Calculated properties

GaN, complex formed by P at the N position and interstitial N, charge +1, C1 symmetry, local vibrational mode: the 4th highest of 6 found about its light atoms, mostly of atoms other than the defect's P and N, in a phonon gap by r²SCAN -> modal KE fraction (N neighbour, 1.78 Å from defect P) 0.56, modal KE fraction (N neighbour, 1.74 Å from defect P) 0.17, mode KE fraction on one Ga (2.53 Å from defect P) 0.02